{"formula": "acetylacetonate deligation of adsorbed Al(acac)(CH3) to Al(CH3)* + acac* on the Ru(10-11) surface", "case": "acac: acetylacetonate", "xc": "RPBE//rev-vdW-DF2", "remark": "the barrier may be too low, as DFT didn't follow the whole path", "activation energy from the adsorbed reactant [eV]": 1.07}
{"formula": "reaction (CH3)2NNH2* → N(CH3)2* + NH2* on Rh(111) precovered with 1.3 hfac per nm²", "case": "1.57 nm² cell, hfac: hexafluoroacetylacetonate", "xc": "optB88-vdW//rev-vdW-DF2", "remark": "the same calculation in rev-vdW-DF2 missed its lab check on clean surfaces' barriers", "activation energy from the adsorbed reactant [eV]": 0.57}